Relaxed structures from a DFT study of these cases:
- (1-ethyl-1,4-cyclohexadiene)(ethylbenzene)ruthenium adsorbed on bare amorphous HfO2
- the reaction Ru(PhEt)(Et-chd) → Ru(PhEt)* + Et-chd (Ru(PhEt)(Et-chd) = (1-ethyl-1,4-cyclohexadiene)(ethylbenzene)ruthenium) on bare amorphous HfO2

They can include metastable forms and reference structures, such as a clean host or a free molecule. Learned potentials proposed many of the starting structures, and made any amorphous part.

A slab (C8H16Hf28O59Ru), relaxed in r2SCAN+rVV10 with the first 49 atoms held:
112
Lattice="11.0452 0 0 -0.3012 10.8186 0 0 0 35" pbc="T T F"
H 3.936 6.808 6
O 4.146 7.474 6.655
H 0.503 1.544 7.021
H 2.618 3.776 7.006
O 1.034 0.885 7.479
O 1.971 3.436 7.627
H 6.892 8.544 7.691
O 1.544 9.102 7.87
O 9.528 8.735 8.066
Hf 3.057 7.979 8.209
H 4.377 10.627 8.22
O 2.018 6.307 8.3
O 4.565 9.685 8.312
O 6.901 8.256 8.61
Hf -0.088 9.996 8.558
O 10.165 4.413 8.75
Hf 2.333 1.742 8.914
O 4.261 1.958 8.916
Hf 1.026 4.792 8.981
H 6.879 6.044 8.958
O 9.872 0.572 9.287
O 6.962 5.309 9.578
O 7.57 2.533 9.751
Hf 8.725 8.243 9.782
O 1.72 0.124 9.932
Hf 5.617 9.168 10.042
O 1.548 3.061 10.13
Hf 8.717 4.309 10.109
O 3.958 7.954 10.117
Hf 5.618 2.347 10.356
O 9.403 6.454 10.39
O 10.53 9.066 10.431
O 5.564 0.263 10.567
Hf 8.797 1.012 10.78
O 7.66 9.826 10.836
O 0.983 5.385 10.872
O 5.046 4.194 10.951
O 6.887 7.56 10.973
O 9.74 2.813 11.216
Hf 6.206 5.764 11.69
O 1.466 8.172 11.661
Hf 0.732 10.249 11.7
Hf -0.152 6.857 11.828
Hf 0.517 3.438 11.92
O 7.726 4.499 11.956
O 4.279 2.08 12.061
O 6.846 1.814 12.203
Hf 3.387 7.977 12.179
O 5.192 9.052 12.168
O 9.955 0.198 12.284
O 4.165 6.127 12.343
O 1.005 1.5 12.384
O 2.817 10.191 12.53
Hf 5.134 0.295 12.637
O 10.322 5.059 12.617
Hf 3.991 3.96 12.737
O 9.396 8.088 12.825
Hf 7.376 8.712 12.755
O 2.021 4.161 13.171
O 6.745 6.884 13.422
Hf 7.434 3.093 13.647
O 6.665 10.446 13.58
O 5.745 4.403 13.668
O 0.456 9.92 13.742
Hf 10.756 1.044 14.033
O 0.442 6.882 13.975
O -0.06 3.135 14.186
O 3.02 8.118 14.205
O 8.762 1.668 14.403
O 4.425 0.28 14.514
O 3.779 2.926 14.544
Hf 10.378 5.17 14.612
O 8.384 4.696 14.688
Hf 10.214 8.547 14.797
Hf 2.299 10.103 14.788
O 7.915 8.662 14.936
Hf 1.905 3.308 15.035
O 1.556 1.257 15.133
O 6.293 2.383 15.198
Hf 7.53 6.485 15.21
Hf 7.64 10.788 15.268
O 9.657 10.454 15.432
O 3.416 5.239 15.544
Hf 2.134 6.813 15.451
O 9.52 6.776 15.68
Hf 5.077 4.079 15.794
O 0.899 4.949 15.865
O 0.936 8.658 15.906
Hf 4.916 0.962 16.328
O 6.255 5.636 16.373
O 6.629 0.069 16.719
O 3.115 10.389 16.669
O 4.481 2.737 17.14
Ru 2.439 8.468 17.438
H 2.063 5.662 18.19
H 4.475 6.543 18.186
C 2.311 6.656 18.547
C 3.653 7.13 18.577
H 0.254 7.272 18.846
H 4.864 8.876 18.948
C 1.291 7.57 18.971
C 3.869 8.454 19.046
H 4.119 0.24 19.734
C 1.593 8.713 19.805
C 2.886 9.174 19.836
H 0.792 9.235 20.311
H 1.753 0.725 20.427
C 3.317 10.447 20.497
C 2.517 0.442 21.154
H 4.101 10.209 21.227
H 2.924 1.358 21.582
H 1.73 10.703 21.956

A slab (C16H28Hf28O59Ru), relaxed in r2SCAN+rVV10 with the first 49 atoms held:
132
Lattice="11.0452 0 0 -0.3012 10.8186 0 0 0 35" pbc="T T F"
H 3.936 6.808 6
O 4.146 7.474 6.655
H 0.503 1.544 7.021
H 2.618 3.776 7.006
O 1.034 0.885 7.479
O 1.971 3.436 7.627
H 6.892 8.544 7.691
O 1.544 9.102 7.87
O 9.528 8.735 8.066
Hf 3.057 7.979 8.209
H 4.377 10.627 8.22
O 2.018 6.307 8.3
O 4.565 9.685 8.312
O 6.901 8.256 8.61
Hf -0.088 9.996 8.558
O 10.165 4.413 8.75
Hf 2.333 1.742 8.914
O 4.261 1.958 8.916
Hf 1.026 4.792 8.981
H 6.879 6.044 8.958
O 9.872 0.572 9.287
O 6.962 5.309 9.578
O 7.57 2.533 9.751
Hf 8.725 8.243 9.782
O 1.72 0.124 9.932
Hf 5.617 9.168 10.042
O 1.548 3.061 10.13
Hf 8.717 4.309 10.109
O 3.958 7.954 10.117
Hf 5.618 2.347 10.356
O 9.403 6.454 10.39
O 10.53 9.066 10.431
O 5.564 0.263 10.567
Hf 8.797 1.012 10.78
O 7.66 9.826 10.836
O 0.983 5.385 10.872
O 5.046 4.194 10.951
O 6.887 7.56 10.973
O 9.74 2.813 11.216
Hf 6.206 5.764 11.69
O 1.466 8.172 11.661
Hf 0.732 10.249 11.7
Hf -0.152 6.857 11.828
Hf 0.517 3.438 11.92
O 7.726 4.499 11.956
O 4.279 2.08 12.061
O 6.846 1.814 12.203
Hf 3.387 7.977 12.179
O 5.192 9.052 12.168
O 9.948 0.184 12.277
O 4.163 6.132 12.326
O 0.998 1.491 12.366
O 2.818 10.192 12.529
Hf 5.143 0.294 12.632
O 10.312 5.065 12.609
Hf 4.001 3.959 12.745
Hf 7.386 8.714 12.75
O 9.417 8.088 12.852
O 2.03 4.123 13.149
O 6.764 6.889 13.418
Hf 7.44 3.109 13.639
O 5.753 4.427 13.642
O 6.685 10.444 13.565
O 0.469 9.917 13.734
Hf 10.741 1.042 14.008
O 0.459 6.855 13.985
O -0.082 3.127 14.141
O 3.069 8.146 14.27
O 8.747 1.663 14.404
O 4.471 0.256 14.507
O 3.798 2.885 14.566
Hf 10.361 5.148 14.597
O 8.376 4.709 14.699
Hf 10.255 8.558 14.807
Hf 2.326 10.095 14.768
Hf 1.905 3.268 15.003
O 7.913 8.663 14.954
O 1.517 1.26 15.101
O 6.296 2.484 15.202
Hf 7.554 6.526 15.212
O 3.432 5.272 15.345
Hf 7.642 10.78 15.261
O 9.669 10.448 15.41
Hf 2.058 6.742 15.463
O 9.556 6.783 15.682
Hf 5.082 4.173 15.773
O 0.903 4.896 15.809
O 1.042 8.667 15.88
Hf 4.91 1.105 16.275
O 6.24 5.73 16.361
O 6.617 0.166 16.67
O 3.07 10.615 16.657
H 0.58 0.221 17.036
H 4.245 7.485 16.996
O 4.483 2.867 17.138
C 2.264 6.708 17.719
C 3.472 7.595 17.766
H 5.611 9.087 17.928
H 2.442 5.652 17.988
Ru 2.007 9.321 17.989
C 0.304 10.663 18.051
H 9.218 10.764 18.13
H 9.825 9.138 18.239
H 0.175 7.127 18.391
H 2.305 1.069 18.481
C 1.223 7.389 18.54
C 10.029 10.167 18.58
C 1.601 0.353 18.902
C 3.848 8.383 18.867
C 5.209 9.017 18.941
H 4.815 0.245 19.157
H 6.545 0.022 19.465
H 5.867 8.327 19.485
C 5.26 10.392 19.598
C 1.536 8.125 19.7
C 2.852 8.661 19.843
C 9.894 10.243 20.067
C 1.357 0.521 20.378
H 0.762 8.426 20.395
H 8.968 9.862 20.491
H 1.338 1.602 20.589
H 3.09 9.285 20.694
H 5.051 10.347 20.668
C -0.232 10.756 20.887
H 2.2 0.156 20.975
C 10.61 10.804 22.375
H 9.557 10.616 22.602
H 0.093 0.996 22.737
H 0.186 8.776 22.847
H 1.496 9.954 22.945
C 0.433 9.799 23.138
H 0.278 9.889 24.214
